r2SCAN+rVV10//rev-vdW-DF2 predicts that the reaction N2H4* → 2 NH2* on Ru(0001) precovered with 11.8 O per nm² (1.02 nm² cell) (remark: not checked against measurements) has a reaction energy at infinite separation of the adsorbed species of -1.05 eV.

r2SCAN+rVV10 predicts that the reaction MoO2Cl2 → MoOCl2* + O* at a full inhibitor layer of butylamine (bound by BuNH2 → C4H10N* + ½ H2; 5.9 per nm²), less one molecule per cell, on Mo (110), bare (1.54 nm² periodic slab model) (remark: not checked against measurements; other bonds change too) has an energy of the adsorbed products relative to the separated reactants of -4.53 eV.

rev-vdW-DF2//r2SCAN+rVV10 predicts that the etch step (*O)2(*S)SiF + CH3F(g) → (*O)(*S)SiF2 + *OCH3 (CH3F breaking the Si-O back bond; S in place of one of the site's O neighbours) on α-cristobalite SiO2(101) with 4.9 Q3 silanols per nm² (in-plane supercell area: 1.63 nm2) (remark: not checked against measurements) has a reaction energy from the separated reactants to the product of 0.46 eV.

r2SCAN+rVV10//rev-vdW-DF2 gives dissociation of adsorbed CHOH into COH* and H* on Al-terminated Al3Ti(110) (remark: not checked against measurements) a reaction energy at infinite separation of the adsorbed species of 0.25 eV.